DFT results

According to r2SCAN, Ga2 In1 Pt1 in #63 has an atomic volume of 18.1 Å3/atom.
At the r2SCAN level, ZnSeO4 in Cmcm shows a C$_{11}$ of 194 GPa, a C$_{12}$ of 59.4 GPa, a C$_{13}$ of 44.2 GPa, a C$_{22}$ of 108 GPa, a C$_{23}$ of 39.7 GPa and a C$_{33}$ of 87.7 GPa.